At the DFT (PBEsol) level, substitutional silicon on the aluminum site (SiAl) (next to 10 Al and 2 Ni) in orthorhombic nickel trialuminide (NiAl₃) in Cmmm, no. 65 (1 of 24 replaced) shows a substitution energy of 0.0 eV. At the DFT (PBEsol) level, substitutional zirconium on the titanium site (ZrTi) in half-Heusler titanium nickel tin (1 of 8 replaced) shows a substitution energy of -0.3 eV. According to DFT (PBE), substitutional fluorine on the oxygen site (FO) in hexagonal YAuO₂ in P6₃/mmc, no. 194 (-1.5% biaxial strain in the (0001) plane, 1/16 doping) has a substitution energy of 0.9 eV. At the DFT (PBE) level, substitutional silicon on the aluminum site (SiAl) (next to 3 Al and 3 Mg) in monoclinic BaMg₂Al₂ in Cm, no. 8 (1 of 12 replaced) shows a substitution energy of -0.4 eV. According to DFT (PBEsol), Cd substituting for Bi (site 2 of 2) in a sheet of ScBi2SbTe6 (1 in 4) has a substitution energy of 0.4 eV. According to r2SCAN meta-GGA, substitutional tungsten on the tantalum site (WTa) in orthorhombic ordered Ta₀.₅Nb₀.₅P in Imm2, no. 44 (1 of 9 replaced) (remark: doubtful: it includes the strain energy of another functional's geometry) has a substitution energy of 1.1 eV. According to SevenNet-l3i5 (machine-learned potential), substitutional copper on the cadmium site (CuCd) (next to 1 S and 3 Se) in trigonal HgCd₂S₂Se in P3m1, no. 156 (1 of 8 replaced) has a substitution energy of 1.1 eV. At the MACE-MPA-0 (machine-learned potential) level, substitutional carbon on the phosphorus site (CP) in cubic Li₄Zn₄As₃P in P4̄3m, no. 215 (1 of 4 replaced) shows a substitution energy of 3.5 eV. At the r2SCAN meta-GGA level, substitutional aluminum on the silicon site (AlSi) (site 2 of 2) in trigonal palladium silicide (Pd₂Si) in P31m, no. 157 (1 of 9 replaced) (remark: doubtful) shows a substitution energy of -0.1 eV. According to r2SCAN meta-GGA, substitutional oxygen on the nitrogen site (ON) (next to 2 Hf and 4 Ti) in triclinic HfTi₅N₆ in P1̄, no. 2 (1 of 12 replaced) (remark: doubtful: it includes the strain energy of another functional's geometry) has a substitution energy of -1.5 eV. At the r2SCAN+rVV10 level, substitutional vanadium on the platinum site (site 1 of 3) in a sheet of ordered PtS₀.₂₅Se₁.₇₅ (1 of 8 replaced) (remark: doubtful: it includes the strain energy of another functional's geometry) shows a substitution energy of -0.9 eV. At the r2SCAN+rVV10 level, substitutional cadmium on the aluminum site (CdAl) in cubic ordered Al₀.₂₅In₀.₇₅N in P4̄3m, no. 215 (1 of 4 replaced) shows a substitution energy of 5.2 eV. At the DFT (PBE) level, substitutional cadmium on the aluminum site (CdAl) in 2H-AuAlO₂ (1 of 8 replaced) shows a substitution energy of 6.4 eV. According to PET-MAD-S 1.6 (machine-learned potential), B substituting for C (next to 6 Ta) in HfTa4C5 in C2/m (1 in 15) has a substitution energy of -0.2 eV. At the SevenNet-0 (machine-learned potential) level, Al substituting for Zn (site 2 of 5) in ZnS in Cm (1 in 15) shows a substitution energy of -0.3 eV. According to PET-OMat-S (machine-learned potential), substitutional tungsten on the molybdenum site (WMo) in hexagonal MoNbSe₄ in P6̄m2, no. 187 (1 of 4 replaced) (remark: doubtful: it includes the strain energy of another functional's geometry) has a substitution energy of 0.4 eV. According to MACE-MPA-0 (machine-learned potential), Pb substituting for Cu in KY2CuS4 in Cmcm (1 in 4) has a substitution energy of 3.0 eV. At the DFT (PBEsol) level, substitutional aluminum on the zinc site (AlZn) in zinc-blende ZnSe in F4̄3m, no. 216 (1 of 16 replaced) shows a substitution energy of 1.0 eV. At the DFT (PBE) level, Co substituting for Al (site 2 of 2) in Sc2InAl2N5 in R3m (1 in 8) (remark: doubtful: it includes the strain energy of another functional's geometry) shows a substitution energy of 3.2 eV. According to PET-OMat-S (machine-learned potential), substitutional gallium on the arsenic site (GaAs) in tetragonal ordered Cu₂Sb₀.₅As₀.₅ in P4mm, no. 99 (1 of 4 replaced) has a substitution energy of -0.1 eV. At the MACE-MPA-0 (machine-learned potential) level, substitutional indium on the palladium site (InPd) (site 1 of 2) in orthorhombic Pd₃Ni₄Ge₄Si in Fmm2, no. 42 (1 of 6 replaced) shows a substitution energy of 1.2 eV. At the PET-OMat-S (machine-learned potential) level, substitutional bromine on the tellurium site (BrTe) in trigonal Sn₃Se₂Te in P3̄m1, no. 164 (1 of 4 replaced) shows a substitution energy of -0.3 eV. At the SCAN level, substitutional germanium on the phosphorus site (GeP) in rhombohedral Al₂NP in R3̄m, no. 166 (1 of 7 replaced) (remark: doubtful: it includes the strain energy of another functional's geometry) shows a substitution energy of 1.2 eV. At the r2SCAN+D3(BJ)-ATM level, substitutional carbon on the nitrogen site (CN) in tetragonal Mg₂SnSiN₄ in I4̄, no. 82 (1 of 20 replaced) (remark: doubtful: it includes the strain energy of another functional's geometry) shows a substitution energy of 3.9 eV.